Formula, Space group, Case, Method, Remark, Result
Sc2TeS, R3m, -, PET-OMat-S (machine-learned potential), -, softest optical mode frequency at q = 0 (negative if unstable) 138.3 cm-1
MnPd5Bi, P4/mmm, spins up-up-down, LDA (VWN), -, computed E_g 0.0 eV
MgCdZn₄O₆, #156, -, SevenNet-l3i5 (machine-learned potential), -, formation energy per atom -1.5 eV atom⁻¹
Ag₃CuBr₈, #166, under 4 GPa pressure, GFN1-xTB (tight binding), -, electronic density of states near the Fermi level (within about 0.4 eV) 0.671 states/eV per atom
Li2CdSiSe4, Pmn21, -, r²SCAN, doubtful, hole effective mass m_h* harmonically averaged over directions 1.373 m_e
MnRuZn₄, #71, -, GGA-PBEsol, not the ground state, V/N 13 Å³ per atom
Y₂Rh₂Co, #71, under 15 GPa pressure, GGA-PBEsol, -, lattice constant a 3.970 Å; crystallographic density D_x 8.731 g/cm3; mean nearest-neighbour (NN) spacing 2.539 Å; average Rh-site bond length (10 nearest neighbors) 2.710 Å
SrB₂MnO₆, #148, "two-up, one-down spin sequence", GGA-PBEsol, -, maximum spin magnetic moment on a single atom 2.715 μ_B; relative total energy (ferromagnetic start = 0) 5.139 meV per Mn atom
TiBi, #194, relaxed from the NiAs structure type, optB88-vdW, -, electronic density of states near the Fermi level (within about 0.2 eV) 0.996 states/eV per atom; mean carrier speed at the Fermi energy 2.124 10⁵ m/s
W₂Co₂NiRh, #5, -, HSE, -, electronic density of states near the Fermi level (within about 0.2 eV) 0.541 states/eV per atom
K₄NiPdS₄, #12, (001) in-plane biaxial strain of -1.2%, GGA-PBEsol, -, computed E_g 0.7 eV
Ag₂CeN₂, #164, (0001) in-plane biaxial strain of +1.2%, r2SCAN-L, -, electronic density of states near the Fermi level (within about 0.2 eV) 0.132 states/eV per atom; strain energy 1.871 meV atom⁻¹; ⟨σ_∥⟩ (tension positive) 2.057 GPa
Hf₂IrSi₂, #127, under +4.5% shear between [100] and [001], DFT-LDA, -, electronic density of states near the Fermi level (within about 0.2 eV) 0.425 states/eV per atom
Mg₂PbSnTe₄, #10, -, HSE, -, V/N 30 Å³ per atom
arsenopyrite-type RhSb₂, -, uniaxial strain ε = +2.4% along [100], r²SCAN, -, strain energy 6.021 meV atom⁻¹; tension-positive uniaxial stress 3.696 GPa
Sc₃TiPd₄, #139, "+2% (001) biaxial strain, out-of-plane dimension fixed", PET-MAD-S 1.6 (machine-learned potential), -, strain energy 9.809 meV atom⁻¹; ⟨σ_∥⟩ (tension positive) 4.335 GPa
Zr₂PdSi₂, #127, -, BEEF-vdW, -, V/N 17 Å³ per atom
V₂RhNi, #123, -, r²SCAN, -, crystallographic density D_x 8.687 g/cm3; mean nearest-neighbour (NN) spacing 2.584 Å; lattice constant a 2.622 Å; c 7.324 Å; average Ni-site bond length (12 nearest neighbors) 2.588 Å
MnFe₂Ga, #123, -, HSE, doubtful, formation energy per atom -0.1 eV atom⁻¹
Ru₃AlCo₃, #160, -, GGA-PBEsol, not the ground state, magnetic moment per atom 0.5 Bohr magnetons per atom
C4H3N3, Pc, +4.5% uniaxial strain along [001], r2SCAN+D3(BJ)-ATM, -, hole effective mass m_h* harmonically averaged over directions 5.113 m_e; strain energy 2.787 meV atom⁻¹; tension-positive uniaxial stress 1.709 GPa
Fe₇Co₉, #139, -, EAM (force field), -, bulk elastic modulus 148 GPa
Sc₄GaC₂Sb, #187, -, GGA-PBEsol, -, formation energy per atom -0.7 eV atom⁻¹
SrYGa8, C2/m, -, MACE-MPA-0 (machine-learned potential), doubtful: it relaxed to a cell whose proportions differ from the given one's by over 8%; without LO-TO splitting, highest-frequency Γ mode without LO–TO splitting 225 cm-1
C₄H₁₀N₂S₄, #14, under +1.5% shear between [010] and [001], DD-RSH-CAM, -, computed smallest direct gap 2.842 eV
ordered W₀.₂₅Mo₀.₇₅Se₂, #187, (0001) in-plane biaxial strain of -1%, GFN1-xTB (tight binding), doubtful: it relaxed to a cell whose proportions differ from the given one's by over 8%, V/N 19 Å³ per atom
Mg₂Hg₃Zn₂Te₇, #160, (101̄0) in-plane biaxial strain of -2.25%, HSE, -, computed smallest direct gap 0.909 eV
ScMnPt₂, #123, -, DFT-LDA, -, magnetic moment per atom 1.0 Bohr magnetons per atom
Au₂Al, #15, -, PET-OMAD-S (machine-learned potential), -, V/N 16 Å³ per atom
CdAl₂GeO₆, #164, -, rev-vdW-DF2, -, V/N 11 Å³ per atom
ordered Cs₁.₅Na₁.₅Sb, #156, -, GGA-PBEsol, doubtful: the gap is so narrow that the bands may be inverted, electron band mass 0.13 m_e
Sc₂S₃, #70, -, GGA-PBEsol, -, V/N 21 Å³ per atom